First-principles data

r2SCAN+rVV10 run on Cu2CrS4 in P-42m, two-dimensional (2D) nanosheet, 2 layers thick finished: E_vac − E_VBM = 5.58 eV
GGA-PBEsol run on B3P2As(11-20) slab in P3m1, 8.1 Å thin film finished: E_vac − E_VBM = 5.51 eV
GGA-PBEsol run on Ga2PSb(110) slab in I-42d, 8.2 Å thin film finished: E_vac − E_VBM = 4.92 eV
N12 run on Ca2CdAsBi(110) slab in Cmc2_1, 8.6 Å thin film finished: E_vac − E_VBM = 2.79 eV
HSE06 hybrid DFT run on Ba2MgP2(100) slab in Cmc2_1, 4.4 Å thin film finished: E_vac − E_VBM = 2.72 eV
DFT-LDA run on MgHgTe2(110) slab in I-42d, 11.4 Å thin film finished: E_vac − E_VBM = 5.51 eV
r2SCAN meta-GGA run on WMoSSe3 in Pmc2_1, two-dimensional (2D) nanosheet, 2 layers thick (remark: doubtful) finished: E_vac − E_VBM = 5.64 eV
HSE06 hybrid DFT run on Sn4GeTe5(100) slab in I4, 14.7 Å thin film finished: E_vac − E_VBM = 4.55 eV
HSE06 hybrid DFT run on HfAs(001) slab in Cmcm, 4.4 Å thin film finished: E_vac − E_VBM = 4.26 eV
HSE06 hybrid DFT run on GeO in Imm2, two-dimensional (2D) nanosheet, 2 layers thick finished: E_vac − E_VBM = 6.28 eV
r2SCAN+D3(BJ) run on SiSbTe3 in R-3, sheet, 4 layers finished: E_vac − E_VBM = 4.78 eV
rev-vdW-DF2 run on Hf2ZrS4Te2 in C2/m, two-dimensional (2D) nanosheet, 2 layers thick finished: E_vac − E_VBM = 5.13 eV
GAM run on Cd5Se4Te(100) slab in I-4, 4.9 Å thin film finished: E_vac − E_VBM = 5.41 eV
SCAN+rVV10 run on SrSnTeO6 in P312, (11-20) surface, 8.0 Å film finished: E_vac − E_VBM = 7.09 eV
WC run on InAlSe2(100) slab in P-1, 14.8 Å thin film finished: E_vac − E_VBM = 4.82 eV
rVV10 run on SnTeS4 in C2/m, two-dimensional (2D) nanosheet, 2 layers thick finished: E_vac − E_VBM = 6.17 eV
r2SCAN meta-GGA run on CuNbO3(010) slab in P-1, 13.5 Å thin film finished: E_vac − E_VBM = 5.28 eV
BLYP run on Ca2SiS4(010) slab in Fddd, 11.9 Å thin film finished: E_vac − E_VBM = 5.45 eV
GGA-PBEsol run on GaAl2As2Sb(010) slab in Imm2, 18.5 Å thin film finished: E_vac − E_VBM = 4.75 eV
HISS run on RhAsS(010) slab in Pca2_1, 17.3 Å thin film finished: E_vac − E_VBM = 5.57 eV
vdW-DF-C09 run on LaY2ScO6 in Cm, (010) surface, 5.6 Å film finished: E_vac − E_VBM = 4.09 eV
HSE06+D3(BJ) run on PtSn2Nb2S10 in Cm, two-dimensional (2D) nanosheet, 2 layers thick (remark: doubtful) finished: E_vac − E_VBM = 6.02 eV
HSE06 hybrid DFT run on K2CuCoH6, (11-20) film, about 11 Å thick (on the ordered crystal's own axes) finished: E_vac − E_VBM = 3.73 eV
r2SCAN+D3(BJ) run on Ta2Cr2O11 in R-3m, sheet, 2 layers finished: E_vac − E_VBM = 8.73 eV
GGA-PBEsol run on CaRuAsF(100) slab in P4/nmm, 4.0 Å thin film finished: E_vac − E_VBM = 4.21 eV
BEEF-vdW run on B2NP(100) slab in P-4m2, 7.2 Å thin film finished: E_vac − E_VBM = 5.21 eV
r2SCAN+D3(BJ) run on In2SeS in Imm2, two-dimensional (2D) nanosheet, 2 layers thick finished: E_vac − E_VBM = 6.12 eV
PBEsol+SOC run on CsCaMnCl6(100) slab in C2, 3.5 Å thin film finished: E_vac − E_VBM = 6.87 eV
HSE06 hybrid DFT run on Ge2STe in P21/m, (010) surface, 10.0 Å film finished: E_vac − E_VBM = 5.18 eV
GGA-PBEsol run on In3Al2PAs4(100) slab in Imm2, 8.3 Å thin film finished: E_vac − E_VBM = 5.11 eV
HSEsol run on MgCd2Hg2S5(100) slab in Imm2, 8.2 Å thin film finished: E_vac − E_VBM = 6.42 eV
HSE06 hybrid DFT run on Sr2HfTe4(100) slab in Pbam, 8.2 Å thin film finished: E_vac − E_VBM = 4.94 eV